Within HSE06, Th3P4-type Th<sub>3</sub>Sb<sub>4</sub> is found to have a calculated width of the largest electronic gap close to E<sub>F</sub> of 0.237 eV and a calculated HOMO-LUMO gap of 0.237 eV.